crystal  case  functional  remark  result
O_i defect in amorphous Ga-Zn oxide, cation ratio Ga:Zn = 1:1  at a site where it rests at charge 0 as a peroxide ion, with O bonded to Zn at 1.99 Å, Ga at 2.01 Å, and O bonded to Ga at 1.89 Å, Fermi level at the conduction band minimum, against ½O2  DD-PBE0  a learned potential made the glass; not checked against measurements, and a related check on crystals missed; one site in one model; includes a lasting rearrangement of the glass  ΔEf (charge -2) -2.67 eV
fluorine substituting for oxygen in amorphous indium gallium oxide with In:Ga = 1:5  O site originally coordinated by three Ga at 1.85, 1.85 and 1.89 Å, Fermi level at the CBM, relative to ½F₂ and ½O₂  HISS  a learned potential made the glass; not checked against measurements; one site in one model; the ion has left its site, so it's more like an interstitial near a neutral vacancy  ΔEf (charge -1) 0.74 eV
O vacancy in the vicinity of the a-InGaZnO₄/a-SiO₂ interface (model no. 2)  a-InGaZnO₄ side, 4.4 Å from interface 2, local coordination 1 Ga + 1 In + 1 Zn, Fermi level at the valence band maximum of a-InGaZnO₄, O₂ molecule reference  DFT (r2SCAN)  one site in one model; not checked against measurements  ΔEf, charge state 0 3.61 eV
O-site Cl dopant in amorphous InGaZnO (In/Ga/Zn = 2/2/1)  O site originally coordinated by three In at 2.04, 2.06 and 2.07 Å, Fermi level at the CBM, relative to ½Cl₂ and ½O₂  HSE06 (relaxed in HSE06)  a learned potential made the glass; not checked against measurements; one site in one model  ΔEf (charge +1) 2.70 eV; ΔEf (charge -1) 4.05 eV
TaH3Cp adsorbed on N-terminated ε-TaN(10-11)  -  RPBE//rev-vdW-DF2  the same calculation in rev-vdW-DF2 missed its lab check  formation energy, ΔE_form, using solid Ta, CH₄ gas and H₂ gas as references 3.45 eV
F_i defect in amorphous Ga-Zn oxide, cation ratio Ga:Zn = 5:1  site occupied as fluoride at defect charge -1, F shared by two Ga cations 1.98 and 2.06 Å away, electron chemical potential at the CBM, ½F₂ reference state  HSE06 (relaxed in HSE06)  a learned potential made the glass; not checked against measurements; one site in one model  ΔEf (charge -1) -3.30 eV
AlH(N(CH3)3) adsorbed on Ru(0001)  -  rev-vdW-DF2  this method missed its lab check  E_form using solid Al and CH₄, NH₃ and H₂ gases as references -0.37 eV
cyclo-C(CH₃)N(CH₃)SiN(CH₃) adsorbed on Ir(111)  -  RPBE//rev-vdW-DF2  the same calculation in rev-vdW-DF2 missed its lab check  formation energy with CH₄(g), NH₃(g), SiH₄(g) and H₂(g) as reference species 4.45 eV